Simulation summary

crystal & symmetry & system & theory & remark & result \\
\hline
alpha-Al2O3 & R-3c & Mg–Y complex (Mg_Al–Y_Al), charge -1, atom: O with 2 Al at 1.79 to 1.87 Å, 1 Mg at 1.97 Å and 1 Y at 2.23 Å, 2.0 Å from the defect & r²SCAN & - & net Bader charge on O in the ground state -1.60 e; Δq_Bader(O) relative to the pristine bulk 0.07 e \\
monoclinic HfO2 & P21/c & Sr on Hf's site next to interstitial F, charge -3, atom: O with 3 Hf at 1.97 to 2.85 Å, 1 O at 2.39 Å, 1 F at 2.41 Å and 1 Sr at 2.41 Å, 2.4 Å from the defect & r²SCAN & - & net Bader charge on O in the ground state -1.28 e; Δq_Bader(O) relative to the pristine bulk 0.01 e \\
hydroxylated α-cristobalite SiO2(101) (single silanols, 4.9 OH/nm²) & - & surface O atom (bonded to Si, and to Sb of the adsorbate; 0.3 Å below the adsorbate-free surface's top heavy atom) beside the adsorbed product of the step O-Sb(OEt)2* + H2S → O-Sb(OEt)(SH)* + EtOH (earlier: Sb(OEt)3 binds at O-H and loses OEt as EtOH), coverage 0.61 per nm² & r2SCAN on r2SCAN+rVV10 geometries & the product may have lower forms & net Bader charge of the oxygen atom in the ground state -1.47 e \\
beta-Ga2O3 & C2/m & Be–S complex (Be_Ga–S_O), charge -1, on the Ga site with 4 O at 1.84 to 1.87 Å and the O site with 3 Ga at 1.84 to 1.94 Å & r²SCAN & - & Bader effective charge of an individual O atom at a distance of 3.8 Å from the defect center -1.31 e; average partial charge from Bader analysis of 2 oxygen atoms 3.9 Å away from the defect center -1.31 e \\
hexagonal La2O3 & P-3m1 & F–Zr complex (F_O–Zr_La), charge 0, on the O site with 6 La at 2.73 Å, atom: O with 1 Zr at 2.13 Å and 4 La at 2.72 to 2.77 Å, 2.1 Å from the defect & r²SCAN & - & net Bader charge on O in the ground state -1.43 e; Δq_Bader(O) relative to the pristine bulk 0.01 e \\
(0001) face of wurtzite-structure ZnO after hydroxylation, carrying 5.6 OH bridges per nm² & - & surface O atom (bonded to 2 H and Zn; donating 2 H bonds to F; 0.6 Å above the adsorbate-free surface's top heavy atom) beside reacted NF3 (split into NO (with O from the slab, on O) and 3 × F (on Zn)), coverage 0.92 per nm² & r2SCAN on r2SCAN+rVV10 geometries & the slab has an unscreened polarization field; other products may be lower & net Bader charge of the oxygen atom in the ground state -1.33 e; atoms-in-molecules (AIM) charge on O with the core vacancy present and its charge counted -0.86 e \\
Si0.5Ge0.5(100)-(2×1), with one Cl on each dimer atom & - & O atom (in O3Ru; bonded to Ru) of reacted RuO4 (split into O2Ru (on Ge and Si), O (on Ge and Si) and O (on Si)), coverage 0.82 per nm² & r2SCAN on r2SCAN+rVV10 geometries & one random arrangement of the alloy; other products may be lower & net Bader charge of the oxygen atom in the ground state -0.57 e \\
clean (110) surface of tungsten & - & O atom (in C5H13O2Si; bonded to C and Si, and to W of the surface; one of 2 alike) of reacted Si(nPr)(OMe)3 (split into C5H13O2Si (on W) and CH3O (on W)), coverage 0.67 per nm² & r2SCAN on r2SCAN+rVV10 geometries & other products may be lower & net Bader charge of the oxygen atom in the ground state -1.38 e; atoms-in-molecules (AIM) charge on O with the core vacancy present and its charge counted -0.83 e; number of electrons gained by the adsorbate on core-hole formation from Bader analysis, which overestimates the charge transfer 0.53; max–min spread in initial-state O 1s chemical shifts among like atoms 0.11 eV \\
bixbyite In2O3 exposing an adsorbate-free (111) plane & - & O atom (bonded to H and C, and to In of the surface; donating an H bond to O) of intact adsorbed hexafluoroacetylacetone (enol), coverage 0.56 per nm² & r2SCAN on r2SCAN+rVV10 geometries & - & net Bader charge of the oxygen atom in the ground state -1.20 e; atoms-in-molecules (AIM) charge on O with the core vacancy present and its charge counted -0.74 e; number of electrons gained by the adsorbate on core-hole formation from Bader analysis, which overestimates the charge transfer 0.29 \\
hydroxylated anatase TiO2 (001) facet with 4.7 singly coordinated OH groups per nm² & - & surface O atom (bonded to 2 Ti, and to Zr of the adsorbate; 1.2 Å below the adsorbate-free surface's top heavy atom; one of 2 alike) beside intact adsorbed ZrCl4, coverage 0.78 per nm² & r2SCAN on r2SCAN+rVV10 geometries & the real surface's full reconstruction is left out & net Bader charge of the oxygen atom in the ground state -1.21 e; atoms-in-molecules (AIM) charge on O with the core vacancy present and its charge counted -0.79 e; max–min spread in initial-state O 1s chemical shifts among like atoms 0.14 eV \\
HfZrO4 & Pc & Ta–vacancy complex (Ta_Hf–V_O), polar orthorhombic phase, Hf and Zr in alternate (001) planes, charge +1, on the O site with 2 Hf at 2.13 to 2.25 Å and 2 Zr at 2.13 to 2.26 Å & r²SCAN & - & average partial charge from Bader analysis of 2 oxygen atoms 2.0 Å away from the defect center -1.33 e; Bader effective charge of an individual O atom at a distance of 2.1 Å from the defect center -1.34 e; Bader effective charge of an individual Zr atom at a distance of 2.6 Å from the defect center 2.48 e; average partial charge from Bader analysis of 2 oxygen atoms 2.7 Å away from the defect center -1.29 e; Bader effective charge of an individual Zr atom at a distance of 2.7 Å from the defect center 2.53 e; Bader effective charge of an individual Hf atom at a distance of 2.9 Å from the defect center 2.58 e \\
rock-salt MgO & - & B–F complex (B_Mg–F_O), charge +2, atom: O with 1 B at 1.41 Å and 4 Mg at 2.19 to 2.24 Å, 1.4 Å from the defect & r²SCAN & - & net Bader charge on O in the ground state -1.66 e; Δq_Bader(O) relative to the pristine bulk 0.01 e \\
additional O atom in a-Ru50Zr50 & - & in one cell, at the highest saddle of the easiest endless path, with nearby atoms Zr 2.07, Zr 2.10, Ru 2.11, Ru 2.13 Å away & r²SCAN & a learned potential made the glass & Bader effective charge of O -1.26 e; approximate partial atomic volume of oxygen 8.2 Å^3; displacement of the most displaced host atom (Ru) 0.28 Å \\
additional O atom in a-Ni55W45 & - & in one cell, at the highest saddle of the easiest endless path, with nearby atoms Ni 1.85, W 2.04, W 2.05, W 2.07, Ni 2.14, W 2.49 Å away & r²SCAN & a learned potential made the glass & Bader effective charge of O -1.21 e; approximate partial atomic volume of oxygen 8.2 Å^3; displacement of the most displaced host atom (Ni) 0.52 Å \\
hydroxylated monoclinic ZrO2 (-111) facet with 4.5 μ-OH groups per nm² & - & surface O atom (bonded to H and Zr; accepting an H bond from O; 0.4 Å above the adsorbate-free surface's top heavy atom) beside intact adsorbed 1,3-dimethylimidazol-2-ylidene, coverage 0.75 per nm² & r2SCAN on r2SCAN+rVV10 geometries & a bond of the surface opens & net Bader charge of the oxygen atom in the ground state -1.27 e; atoms-in-molecules (AIM) charge on O with the core vacancy present and its charge counted -0.78 e \\
TiC & Fm-3m & O trapped at a vacancy of Ti, O next to 5 Ti and 2 C, host C displaced off the lattice sites & r²SCAN & - & net Bader charge of oxygen -1.33 e; QTAIM atomic basin volume of O 10.6 Å^3 \\